Within r2SCAN with HSE06 band edges, a Bi_Ti center in tetragonal perovskite BaTiO3 (remark: the perfect host is probably unstable at 0 K; such peaks were too low in GaN; this method missed its lab check on levels) is found to have a peak emission energy E_em for hole capture at charge -1 (if radiative) of 0.95 eV. Within r2SCAN with HSE06 band edges, Ag on Dy's site in Dy2O3 [Ia-3] (on the 8a site with 6 O neighbours at a mean 2.28 Å) (remark: such peaks were too low in GaN) is found to have an E_em (radiative e⁻ capture, initial charge -1) of 1.76 eV. Within r2SCAN+rVV10 with HSE06 band edges, a Ni_i center in orthorhombic Sb2Se3 [Pnma] (remark: a lower state may be missing; such peaks were too low in GaN) is found to have an E_em (radiative e⁻ capture, initial charge +1) of 0.57 eV. A Ru_Pb center in B1 PbS was studied in r2SCAN+rVV10 with HSE06 band edges (remark: such peaks were too low in GaN; this method missed its lab check on levels), where its peak emission energy E_em for hole capture at charge 0 (if radiative) equals 0.40 eV. Within r2SCAN with HSE06 band edges + a polaron self-interaction correction, a Ba_Mg center in rutile MgF2 [P4_2/mnm] (remark: such peaks were too low in GaN) is found to have an E_em (radiative e⁻ capture, initial charge +1) of 4.95 eV. A Fe_Al center in rhombohedral LaAlO3 was studied in r2SCAN with HSE06 band edges (remark: such peaks were too low in GaN; this method missed its lab check on levels), where its peak emission energy E_em for hole capture at charge -1 (if radiative) equals 2.95 eV. An Ag_i center in ordered Hf0.5Zr0.5O2 [Cmmm] was studied in r2SCAN with HSE06 band edges (remark: a lower state may be missing; the carriers may be the host's own; such peaks were too low in GaN), where its E_em (radiative e⁻ capture, initial charge +2) equals 2.61 eV. Pd on Mg's site in MgZnSe2 [P-4m2] (an ordered alloy) was studied in r2SCAN+rVV10 with HSE06 band edges (remark: such peaks were too low in GaN), where its peak emission energy E_em for hole capture at charge -1 (if radiative) equals 1.47 eV. Within r2SCAN with HSE06 band edges, a Ba_In center in ordered In0.25Al0.75P [P-43m] (ordered alloy) (remark: such peaks were too low in GaN; this method missed its lab check on levels) is found to have an E_em (radiative e⁻ capture, initial charge 0) of 0.95 eV. A Ta_i center in C1 N4 Si2 [Aea2] was studied in r2SCAN with HSE06 band edges + a polaron self-interaction correction (remark: a lower state may be missing; such peaks were too low in GaN), where its E_em (radiative e⁻ capture, initial charge 0) equals 1.95 eV. Within r2SCAN+rVV10 with HSE06 band edges, a Pt_i center in zincblende ZnTe (remark: a lower state may be missing; such peaks were too low in GaN) is found to have an E_em (radiative e⁻ capture, initial charge +1) of 1.89 eV. Within r2SCAN with HSE06 band edges, a Ce_Si center in zircon (ZrSiO4) (remark: such peaks were too low in GaN; not checked against measurements) is found to have a peak emission energy E_em for hole capture at charge -1 (if radiative) of 3.82 eV. Within r2SCAN with HSE06 band edges, a Ta_Zn center in zincblende ZnS (remark: such peaks were too low in GaN) is found to have an E_em (radiative e⁻ capture, initial charge +2) of 1.80 eV. A B_i center in ordered Mg0.25Zn0.75Se [P-43m] (ordered alloy) was studied in r2SCAN with HSE06 band edges (remark: a lower state may be missing; an unsure finite-size correction; such peaks were too low in GaN), where its E_em (radiative e⁻ capture, initial charge +3) equals 0.95 eV. A Ta_Al center in ordered AlSb0.75As0.25 [P-43m] (ordered alloy) was studied in r2SCAN+rVV10 with HSE06 band edges (remark: such peaks were too low in GaN), where its E_em (radiative e⁻ capture, initial charge +1) equals 0.79 eV. Within r2SCAN with HSE06 band edges, Mn on Ti's site in Pb2ZrTiO6 [R3m] (remark: a charge may not be stable; such peaks were too low in GaN; this method missed its lab check on levels) is found to have a peak emission energy E_em for hole capture at charge -1 (if radiative) of 1.13 eV. Within r2SCAN with HSE06 band edges, interstitial Au in ScAl7N8 [Cm] (an ordered alloy) (remark: a lower state may be missing; such peaks were too low in GaN) is found to have a peak emission energy E_em for hole capture at charge -1 (if radiative) of 3.03 eV. Vanadium (V, which isn't a vacancy) on Y's site in YAl3N4 [Cm] (an ordered alloy) was studied in r2SCAN with HSE06 band edges (remark: such peaks were too low in GaN; this method missed its lab check on levels), where its E_em (radiative e⁻ capture, initial charge +2) equals 1.45 eV. Within r2SCAN with HSE06 band edges + a polaron self-interaction correction, B on Al's site in GaAl7N8 [Cm] (an ordered alloy, on the 4b site with 4 N neighbours at a mean 1.89 Å) (remark: such peaks were too low in GaN) is found to have an E_em (radiative e⁻ capture, initial charge +1) of 3.14 eV. Within r2SCAN with HSE06 band edges, a Pb_B center in Al7 B1 N8 [Cm] (ordered alloy) (remark: a charge may not be stable; such peaks were too low in GaN; this method missed its lab check on levels) is found to have a peak emission energy E_em for hole capture at charge 0 (if radiative) of 2.01 eV. Within r2SCAN+rVV10 with HSE06 band edges, a Re_Ge center in ordered GeSe0.25S0.75 [P-1] (ordered alloy, Wyckoff position 2i with 2 S and 1 Se neighbors at an average distance of 2.48 Å) (remark: such peaks were too low in GaN) is found to have an E_em (radiative e⁻ capture, initial charge 0) of 0.83 eV.